Crystal & Case & Method & Remark & Defect formation energy [eV] \\
\hline
rock salt lead telluride & neutral Pb-on-Te antisite, 32-site supercell, μ_Te at the Te-rich limit & DFT-PBEsol & doubtful & 2.63 \\